DFT results

orthorhombic Ti<sub>2</sub>GaSi<sub>3</sub> [Amm2, orthorhombic] | r²SCAN | formation energy per atom -0.53 eV atom⁻¹
orthorhombic Mg<sub>3</sub>Zn<sub>4</sub>O<sub>7</sub> [Imm2, orthorhombic], La substituting for Mg (La<sub>Mg</sub>) (site 2 of 2), site fraction 1/6 | PBEsol | substitutional energy -0.04 eV
ScInS<sub>2</sub>, (11-20) slab, film thickness ~7 Å, plane indexed on the ordered lattice, O replacing the outermost S atoms | r²SCAN | ionisation energy 4.64 eV
BaCu2In [R-3m], neutral Cu vacancy, 32-atom cell, from the pure elements | HSE06 (remark: doubtful: it includes the strain energy of another functional's geometry) | E<sub>form</sub> 0.48 eV
monoclinic CdHg<sub>2</sub>S<sub>3</sub> [C2, monoclinic], neutral missing Hg atom (v<sub>Hg</sub>), 24-atom cell, μ<sub>i</sub> = μ<sub>i</sub>(pure element) | r²SCAN+SOC (remark: doubtful: it includes the strain energy of another functional's geometry) | E<sub>form</sub> 2.10 eV
orthorhombic SiC [Imm2, orthorhombic], neutral Si-on-C antisite defect (Si<sub>C</sub>) (site 3 of 3), supercell size: 30 atoms | PBEsol | DOS within ~0.4 eV of E<sub>F</sub> 0.154 states/eV per atom
tetragonal FeCo<sub>3</sub>Ga<sub>4</sub> [P4/mmm, tetragonal] | HSE06 (remark: doubtful) | formation energy per atom -0.14 eV atom⁻¹
tetragonal SrAl<sub>2</sub>Te<sub>4</sub> [P4/nbm, tetragonal], Mg substituting for Al (Mg<sub>Al</sub>) (site 2 of 2), site fraction 1/8 | WC (remark: doubtful: it includes the strain energy of another functional's geometry) | substitutional energy 0.25 eV